| Compound | Case | Theory | Remark | Result |
|---|---|---|---|---|
| H2* → 2 H* on O-precovered Ir(211) (9.1 O/nm²) | 1.09 nm² cell | RPBE//rev-vdW-DF2 | the layer rearranges into a lower form than its reference; the layer has a lower arrangement that the search missed; the search may have missed a lower arrangement of the layer; the saddle is mainly another motion than the bond's breaking | reverse activation barrier from the separately adsorbed products 0.85 eV |
| surface reaction SiH2Cl2* → SiH2Cl* + Cl* over IrSi(011), Si-terminated, axes b < a < c, with a preadsorbed Si density of 7.6 per nm² | 1.57 nm² cell | rev-vdW-DF2 | this method missed its lab check on clean surfaces' barriers; the surface itself rearranges | reverse activation barrier from the separately adsorbed products 1.38 eV |
| splitting of surface-bound SiH4 into surface-bound SiH3 and H on the Ni/Si-terminated (111) face of NiSi already carrying 1.7 CH2CHCH2 adsorbates per square nanometer | 1.16 nm² cell | rev-vdW-DF2 | this method missed its lab check on clean surfaces' barriers | reverse activation barrier from the separately adsorbed products 1.29 eV; E_TS relative to the gas-phase reactant -0.17 eV |
| reaction Ru(Cp)* → Ru(cyclo[CCHCHCHCH])* + H* on Ru(0001) precovered with 3.9 O per nm² | 1.02 nm² cell | rev-vdW-DF2 | this method missed its lab check on clean surfaces' barriers; an adsorbate's ring lies on the surface, and has nearly left its metal | reverse activation barrier from the separately adsorbed products 0.42 eV |
| the reaction C2H4* → 2 CH2* on Si-terminated PtSi(011) (axes b < a < c) precovered with 15.8 Si per nm² | 1.58 nm² cell | optB88-vdW//rev-vdW-DF2 | the same calculation in rev-vdW-DF2 missed its lab check on clean surfaces' barriers; the barrier may be too high, as the path starts above the reactants' lowest state; the surface itself rearranges; the search may have missed a lower arrangement of the layer | reverse activation barrier from the separately adsorbed products 2.27 eV; E_TS relative to the gas-phase reactant 0.56 eV; transition-state destabilisation relative to the clean surface, both energies referenced to the gas (positive = less stable) 0.07 eV |
| the reaction AlH(CH3)2* → AlH(CH3)* + CH3* on Al/Co-terminated CoAl(110) precovered with 14.3 Al per nm² | 0.91 nm² cell | optB88-vdW//rev-vdW-DF2 | the same calculation in rev-vdW-DF2 missed its lab check on clean surfaces' barriers | reverse activation barrier from the separately adsorbed products 0.37 eV; E_TS relative to the gas-phase reactant -1.62 eV |
| bond-breaking step CH3CH2I* → CH2CH2I* + H* on chlorine-precovered molybdenum (110), 8.9 Cl nm⁻² | 1.12 nm² cell | r2SCAN+rVV10//rev-vdW-DF2 | the same calculation in rev-vdW-DF2 missed its lab check on clean surfaces' barriers; the layer rearranges into a higher form than its reference, and a lower one may exist; the barrier may be too high, as the path starts above the reactants' lowest state | reverse activation barrier from the separately adsorbed products 0.59 eV |
| surface reaction SiH2I2_ad → SiH2I_ad + I_ad on Si-terminated TaSi2(10-12) in the presence of 7.9 coadsorbed Br per nm² | 1.53 nm² cell | r2SCAN+rVV10//rev-vdW-DF2 | the same calculation in rev-vdW-DF2 missed its lab check on clean surfaces' barriers; the surface itself rearranges; the layer rearranges into a higher form than its reference, and a lower one may exist; an adsorbed state may be short-lived; the layer has a lower arrangement that the search missed; may include a further rebuilding of the surface; only an estimate, as no saddle converged | reverse activation barrier from the separately adsorbed products 2.17 eV |
| the reaction Si3H8* → SiH3SiH2* + SiH3* on Ni-terminated δ-Ni2Si(100) (axes b < a < c) precovered with 5.7 Cl per nm² | 1.05 nm² cell | optB88-vdW//rev-vdW-DF2 | the same calculation in rev-vdW-DF2 missed its lab check on clean surfaces' barriers; the layer rearranges into a higher form than its reference, and a lower one may exist; an adsorbate has partly split; only an estimate, as no saddle converged | reverse activation barrier from the separately adsorbed products 2.23 eV |
| reaction Si3H8* → SiH3SiH2* + SiH3* on Si-terminated MnP-type RhSi(011) (axes b < a < c) precovered with 4.4 PF3 per nm² | 1.58 nm² cell | rev-vdW-DF2 | this method missed its lab check on clean surfaces' barriers; an adsorbed state may be short-lived; only an estimate, as no saddle converged | reverse activation barrier from the separately adsorbed products 1.12 eV |
| Si2H6* → SiH3SiH2* + H* step on Si-terminated NbSi2(10-12) at a CH3 precoverage of 7.8 nm⁻² | 1.53 nm² cell | RPBE//rev-vdW-DF2 | the surface itself rearranges; the layer rearranges into a higher form than its reference, and a lower one may exist; may include a further rebuilding of the surface; only an estimate, as no saddle converged | reverse activation barrier from the separately adsorbed products 0.96 eV |
| reaction H2* → 2 H* on Cl-precovered (11.4 nm⁻²), Al-terminated Al3Ti(110) | 1.4 nm² cell | optB88-vdW//rev-vdW-DF2 | the same calculation in rev-vdW-DF2 missed its lab check on clean surfaces' barriers; the surface itself rearranges; the layer rearranges into a lower form than its reference; an adsorbed state may be short-lived; the layer has a lower arrangement that the search missed; the barrier may be far too high, as the path may not begin at the reactant's lowest pose; may include a further rebuilding of the surface; a lower path may have been missed; DFT didn't follow the whole path | reverse activation barrier from the separately adsorbed products 1.37 eV |